Simulation summary

ScInSn (space group P21/c) was studied in DFT-r2SCAN, where its average net Bader charge per Sc atom equals 1.39 e, its average net Bader charge per In atom equals -0.31 e and its average net Bader charge per Sn atom equals -1.08 e.
Within DFT-r2SCAN, CrFe₂Rh (space group Pmm2, orthorhombic) is found to have an average net Bader charge per Cr atom of 0.69 e, an average net Bader charge per Fe atom of 0.10 e and an average net Bader charge per Rh atom of -0.89 e.
Within DFT-r2SCAN, LaTaSn (space group P4/nmm, tetragonal) is found to have an average net Bader charge per La atom of 1.18 e, an average net Bader charge per Ta atom of 0.31 e and an average net Bader charge per Sn atom of -1.48 e.
Ca4RhCu (space group C2/c) was studied in DFT-r2SCAN, where its average net Bader charge per Ca atom equals 1.15 e, its average net Bader charge per Rh atom equals -2.35 e and its average net Bader charge per Cu atom equals -2.25 e.